DFT results

Task: estimate the PBE+D3(BJ) result for 6H-silicon carbide [No. 186] (initial space group P63mc, form 2).
Answer: energy per atom referenced to form 1 in space group P63mc -0.51 meV/atom